According to PBEsol, Li4 Mg1 in No. 12 has a shortest distance from Li to its first shell of neighbours of 2.787 Å and a longest distance from Li to its first shell of neighbours of 3.740 Å.